Task: estimate the DFT (r2SCAN) result for CsCl-type RhAl(110) with an ordered adlayer of one O atom per primitive surface cell (primitive 2D unit cell of the surface) (remark: not checked against measurements; the layer's order was imposed; the layer has no moiré or disorder to scatter from).
Answer: fraction of electrons reflected into another band 0.02